Computed values

LaRuIrB2 (space group I-4m2); PBEsol (remark: without LO-TO splitting); ω_max(Γ) 596 cm⁻¹
tetragonal Y2AsN (space group No. 123); r²SCAN; wavenumber of the lowest-lying optical phonon at the Brillouin zone centre (negative if imaginary) -187.6 cm⁻¹
cubic Mg3NF3 (space group No. 221); r²SCAN; E_f -2.86 eV atom⁻¹
LiZnN (space group F-43m), +1% uniaxial strain along [111], other dimensions held; PBEsol; total energy per atom referenced to zero strain 0.547 meV per atom; σ (uniaxial, tension positive) 2.184 GPa
orthorhombic InB4As5 (space group No. 44); r²SCAN; E_f 0.04 eV atom⁻¹
tetragonal NiAgP (space group No. 139); PET-OMat-S (machine-learned potential); elastic stiffness constant C44 9.17 GPa; ν_VRH 0.449; longitudinal sound velocity vl (polycrystalline) 4.080 km s⁻¹; shear sound speed (polycrystalline) 1.243 km s⁻¹; elastic Debye temperature θD 173.1 K
Cu2InAlS2Se2 (space group P1); r²SCAN; computed direct gap Eg,dir 0.917 eV
CuAgIn2Se2Te2 (space group P1), +2.25% shear strain between [010] and [100]; PBEsol (remark: without LO-TO splitting); ω_max(Γ) 201 cm⁻¹
monoclinic GaIn5As2Sb4 (space group No. 5); SOGGA; E_f -0.06 eV atom⁻¹
Ba2Cd3Ag (space group R-3m), on the lattice of Ba2Mg3Ag; HSE06; density of states N(E) averaged over approximately EF ± 0.2 eV 0.761 states/eV per atom
tetragonal ZnMg5O6 (space group No. 123), (001) plane strained biaxially by +1%; PBEsol; computed direct gap Eg,dir 3.598 eV
hexagonal NiCN2 (space group No. 187); r²SCAN; ω_max(Γ) of the simulation cell 2205 cm⁻¹; largest single-site spin moment (m_max) 1.547 μB
rhombohedral CsCa2NaCl6 (space group No. 146); r²SCAN; wavenumber of the lowest-lying optical phonon at the Brillouin zone centre (negative if imaginary) 38.02 cm⁻¹; average ε∞ 2.562; orientationally averaged refractive index in the long-wavelength limit 1.601; optical birefringence (extraordinary minus ordinary) -0.005
trigonal SnRbAs (space group No. 156); r²SCAN; V/N 33.9 Å³/atom
trigonal TiAgNaF6 (space group No. 149); r²SCAN; mass density 3.710 g/cm3; mean distance to the closest neighbouring atom 1.997 Å; a-axis lattice constant 5.689 Å; mean bond length between the Na site and its 6 nearest neighbours 2.385 Å
rhombohedral ZnCuNiSr (space group No. 160); BLYP; E_f -0.30 eV atom⁻¹
monoclinic LaRb3Br6 (space group No. 12); optB88-vdW; computed energy band gap 4.22 eV
orthorhombic Rh5W3 (space group No. 38); HSE06; V/N 14.2 Å³/atom
monoclinic Sn2BaTl2Te4 (space group No. 12); r2SCAN+rVV10; V/N 35.8 Å³/atom
tetragonal Co2NbTaSi2 (space group No. 115), (001) plane strained biaxially by +1.5%; r2SCAN+rVV10; total energy per atom referenced to zero strain 8.092 meV per atom; mean in-plane normal stress in the tension-positive convention 5.875 GPa
antiperovskite InLu3N (space group No. 221); PBEsol; resistivity ρ at 300 K 20.7 μΩ cm
CaPb2SnTe4 (space group P4/mmm), -2.4% biaxial strain in the (001) plane; r²SCAN; wavenumber of the lowest-lying optical phonon at the Brillouin zone centre (negative if imaginary) 26.51 cm⁻¹
rhombohedral RhAlF6 (space group No. 148); WC; E_f -2.44 eV atom⁻¹
chalcopyrite CdGeP2 (space group I-42d), -3% biaxial strain in the (110) plane; MACE-MPA-0 (machine-learned potential) (remark: without LO-TO splitting); ω_max(Γ) 348 cm⁻¹